First-principles data

Compound & Case & Theory & Substitutional energy [eV] \\
\hline
hexagonal ZnTiO₃ & Zn-site As, 1/8 substitution & SOGGA & 2.81 \\